Computed values

CH2CCN* → CH2CC* + N* on Al/Cu-terminated θ-CuAl2(101) / harmonic transition-state theory on rev-vdW-DF2 (remark: this method missed its lab check on barriers; the surface itself rearranges) / log10 of the backward rate constant in s⁻¹ (300 °C, per site at unit coverages): -0.9
decomposition of surface-bound Al(CH<sub>3</sub>)I<sub>2</sub> to surface-bound Al(CH<sub>3</sub>)I and iodine adatom on Mo(110) / harmonic transition-state theory on optB88-vdW//rev-vdW-DF2 (remark: the same calculation in rev-vdW-DF2 missed its lab check on barriers; an adsorbate has partly split; a pose with a barely broken bond is lower) / log10 of the backward rate constant in s⁻¹ (300 °C, per site at unit coverages): 9.2
the reaction AlH(CH3)2* → AlH(CH3)* + CH3* on Al/Ni-terminated NiAl(110) precovered with 2.4 dmap per nm², 1.64 nm² cell, dmap: 1-dimethylamino-2-propoxide / harmonic transition-state theory on rev-vdW-DF2 (remark: this method missed its lab check on clean surfaces' barriers; the layer rearranges into a lower form than its reference; the layer has a lower arrangement that the search missed) / log10 of the backward rate constant in s⁻¹ (300 °C, per site at unit coverages): 4.1
reaction Rh(EtCp)* → Rh(cyclo[C(CHCH3)CHCHCHCH])* + H* on Rh(100) / harmonic transition-state theory on rev-vdW-DF2 (remark: this method missed its lab check on barriers; an adsorbate's ring lies on the surface, and has nearly left its metal) / log10 of the backward rate constant in s⁻¹ (300 °C, per site at unit coverages): 0.8
the reaction SiH4* → SiH3* + H* on Si-terminated Mo3Si(110) precovered with 7.4 Br per nm², 1.35 nm² cell / harmonic transition-state theory on optB88-vdW//rev-vdW-DF2 (remark: the same calculation in rev-vdW-DF2 missed its lab check on clean surfaces' barriers; the layer rearranges into a higher form than its reference, and a lower one may exist; an adsorbed state may be short-lived) / log10 of the backward rate constant in s⁻¹ (300 °C, per site at unit coverages): 10.8
reaction Ru(MeCp)2* → Ru(cyclo[C(CH2)CHCHCHCH])(MeCp)* + H* on Ru(0001) / harmonic transition-state theory on r²SCAN+rVV10//rev-vdW-DF2 (remark: the same calculation in rev-vdW-DF2 missed its lab check on barriers; an adsorbate's ring lies on the surface, and has nearly left its metal) / log10 of the backward rate constant in s⁻¹ (300 °C, per site at unit coverages): -8.5
Cl abstraction from adsorbed SiCl<sub>3</sub>N(C(CH<sub>3</sub>)(NCH<sub>3</sub>))(CH<sub>3</sub>), giving SiCl<sub>2</sub>N(C(CH<sub>3</sub>)(NCH<sub>3</sub>))(CH<sub>3</sub>)* and Cl*, on Ni/Si-terminated NiSi(010) (axes b < a < c) / harmonic transition-state theory on r²SCAN+rVV10//rev-vdW-DF2 (remark: the same calculation in rev-vdW-DF2 missed its lab check on barriers; the saddle is mainly another motion than the bond's breaking) / log10 of the backward rate constant in s⁻¹ (300 °C, per site at unit coverages): -4.6 / log10 of the reaction probability per collision from the gas (300 °C): 0.0
Si<sub>3</sub>H<sub>8</sub>* → SiH<sub>3</sub>SiHSiH<sub>3</sub>* + H* on Si-terminated C54-TiSi<sub>2</sub>(111) with 5.9 I/nm² preadsorbed, 1.36 nm² cell / harmonic transition-state theory on rev-vdW-DF2 (remark: this method missed its lab check on clean surfaces' barriers; the surface itself rearranges; the layer rearranges into a higher form than its reference, and a lower one may exist; the layer has a lower arrangement that the search missed) / log10 of the backward rate constant in s⁻¹ (300 °C, per site at unit coverages): 3.3
reaction Al(CH3)2Cl* + RuCl2(CO)3* → Al(CH3)2Cl2* + RuCl(CO)3* on the Al/Ru-terminated RuAl(110) surface / harmonic transition-state theory on optB88-vdW//rev-vdW-DF2 (remark: the same calculation in rev-vdW-DF2 missed its lab check on barriers; a bond is so stretched that an adsorbate may be little more than its pieces; only an estimate, as no saddle converged; further bonds break past the saddle) / log10 of the backward rate constant in s⁻¹ (300 °C, per site at unit coverages): 10.1